First-principles data

We ran r²SCAN on HSE06 geometries on the N vacancy (VN) in Si$_2$N$_2$O (Cmc2$_1$) (charge +2, spin 1/2, about C1 symmetry, nucleus: O with 2 Si at 1.59 to 1.65 Å, 1.59 Å from the atom with the most spin) (remark: this charge is never the stable one) and found that its ¹⁷O NQCC is -5.35 MHz and its net spin within the atom's Voronoi cell is 0.046 electrons.
When Ni substituting for Hf (NiHf) in monoclinic HfO$_2$ (charge +1, spin 1/2, about C1 symmetry, nucleus: O with 1 Ni at 1.87 Å and 3 Hf at 2.18 to 2.31 Å, 3.82 Å from the atom with the most spin) is calculated with r²SCAN on HSE06 geometries (remark: a lower, rearranged state exists; the ground state is unsure), the ¹⁷O NQCC is -7.22 MHz and the net spin within the atom's Voronoi cell is -0.014 electrons.